Q: What does r2SCAN give for the Ba-Ca-Pd compound BaCaPd (P21/c, No. 14)?
A: The bulk modulus is 24 GPa.

Q: What does PBEsol give for L21 ScNi2Al?
A: The bulk modulus is 145 GPa.

Task: estimate the r2SCAN result for nickel rhodium germanide (NiRhGe4) (P4/mmm, No. 123).
Answer: bulk modulus 130 GPa

Q: What does r2SCAN+rVV10 give for the Li-Hg-Tl compound Li2HgTl (P4/mmm, No. 123)?
A: The bulk modulus is 37 GPa.

Task: estimate the r2SCAN result for the Fe-Co-Ni compound FeCo2Ni8 (C2/m, No. 12).
Answer: bulk modulus 216 GPa

Task: estimate the r2SCAN result for the Sr-Au-Bi compound Sr2Au3Bi (Pmmn, No. 59).
Answer: bulk modulus 51 GPa

Q: What does r2SCAN give for Ba7SiN6 (Pbcn, No. 60)?
A: The bulk modulus is 56 GPa.

Task: estimate the r2SCAN+rVV10 result for sodium scandium tin oxide (NaScSnO4) (Pmc21, No. 26).
Answer: bulk modulus 131 GPa

Task: estimate the r2SCAN+U result for popovite (Cu5O2(AsO4)2).
Answer: bulk modulus 92 GPa

Q: What does r2SCAN give for BaMg2(AsO4)2 (R-3)?
A: The bulk modulus is 65 GPa.

Task: estimate the r2SCAN result for behierite (tantalum borate).
Answer: bulk modulus 299 GPa

Q: What does r2SCAN+rVV10 give for HfS3 (P21/m)?
A: The bulk modulus is 45 GPa.

Task: estimate the r2SCAN+rVV10 result for nickel rhodium selenide (NiRh2Se4) (C2/m, No. 12).
Answer: bulk modulus 82 GPa

Q: What does r2SCAN give for the Tb-Nb-Ru compound TbNbRu2 (Fm-3m, No. 225)?
A: The bulk modulus is 181 GPa.

Task: estimate the r2SCAN+U result for magnesium orthosilicate (Mg2SiO4) (Fd-3m, No. 227).
Answer: bulk modulus 192 GPa
Measurements on it find a bulk modulus of 184 GPa (γ (γ-spinel), adiabatic).

Q: What does r2SCAN give for Y2O2(O2) (C2/m, No. 12)?
A: The bulk modulus is 149 GPa.

Q: What does r2SCAN give for Ba3SrMg2Si4O14 (Cm, No. 8)?
A: The bulk modulus is 91 GPa.

Q: What does r2SCAN+rVV10 give for Sr2SeS (R-3m)?
A: The bulk modulus is 50 GPa.

Q: What does r2SCAN+rVV10 give for ordered Hg0.5Zn0.5S (P-4m2, No. 115)?
A: The bulk modulus is 71 GPa.

Task: estimate the LDA result for MoCr3 (Cmcm).
Answer: bulk modulus 293 GPa

Q: What does r2SCAN+U give for aluminum vanadium molybdenum oxide (AlVMoO7) (Pnma, No. 62)?
A: The bulk modulus is 88 GPa.

Q: What does r2SCAN+U give for cerium manganese chromium oxide (CeMn3Cr4O12) (Im-3, No. 204)?
A: The bulk modulus is 219 GPa.

Q: What does r2SCAN+rVV10 give for K3SiF7 (P4/mbm, No. 127)?
A: The bulk modulus is 40 GPa.

Task: estimate the r2SCAN result for the Er-Pd-In compound Er2Pd3In (P-3m1, No. 164).
Answer: bulk modulus 111 GPa

Q: What does r2SCAN+U give for α-manganese sulfate?
A: The bulk modulus is 68 GPa.

Task: estimate the r2SCAN result for the Ba-Au compound Ba3Au8 (C2/m, No. 12).
Answer: bulk modulus 54 GPa

Task: estimate the r2SCAN+rVV10 result for AgGeAs (C2, No. 5).
Answer: bulk modulus 63 GPa

Task: estimate the r2SCAN result for barium uranium nitride (Ba2UN3) (Cmme, No. 67).
Answer: bulk modulus 57 GPa

Task: estimate the r2SCAN result for lanthanum titanium nitride (LaTi4N6) (Cmcm, No. 63).
Answer: bulk modulus 229 GPa

Q: What does r2SCAN+rVV10 give for Zn3BeSe4 (P-43m)?
A: The bulk modulus is 71 GPa.

Q: What does r2SCAN give for Mg2OSe (Pmmn, No. 59)?
A: The bulk modulus is 90 GPa.

Task: estimate the r2SCAN result for lithium zirconium nitride (Li2ZrN2) (P-3m1, No. 164).
Answer: bulk modulus 143 GPa